When V_O with H and F added, near the amorphous Al2O3/amorphous InGaZnO4 interface (1.5 Å into the a-InGaZnO4 from interface 1) is calculated with HISS (remark: one site in one model; shallow levels aren't counted), the only stable charge state within the gap of amorphous InGaZnO4 is 2 e.
We ran HSE06 hybrid DFT on vacant O site near the boundary between non-crystalline SiO2 and non-crystalline InGaZnO4 (at a depth of 4.3 Å in amorphous SiO2 from interface 2, 2-fold coordinated by Si) (remark: one site in one model; shallow levels aren't counted; includes a wider rearrangement of the stack) and found that its only stable charge state within the gap of amorphous InGaZnO4 is 2 e.